DFT results

Crystal; Case; Method; Remark; EA [eV]
Ge2BiSb3Te8; 2D slab, under an in-plane biaxial strain of +0.75%; r2SCAN; doubtful; 4.27